{"formula": "monoclinic Cd₆Mg₄SeS₃Te₆", "sg": "C2, #5", "xc": "r2SCAN", "hole mass (harmonic mean over directions) [m_e]": 0.401, "energy of mixing from Mg2Cd3Se2Te3 and Mg2Cd3S2Te3 in the I-4m2 structure [meV/atom]": 0.510}